Task: estimate the r2SCAN+rVV10 result for Si₂H₆ adsorbed on low-cristobalite SiO₂(101) with a surface F density of 4.9 nm⁻² (molecularly adsorbed at 0.61 per nm²).
Answer: shift in the local vacuum level above the surface upon adsorption -0.07 eV